First-principles data

M06-SX predicts that Au5Sn2 (#123) has a DOS within ~0.2 eV of E_F of 0.236 states/eV per atom.

LAK predicts that rocksalt ScS (#225) (under uniaxial strain of -2.25% in the [001] direction, other dimensions fixed) has a DOS within ~0.2 eV of E_F of 0.515 states/eV per atom, an average electron speed at the Fermi level of 7.453 10⁵ m/s, a strain energy E_s of 9.006 meV atom⁻¹ and a σ (uniaxial, tension positive) of -6.362 GPa.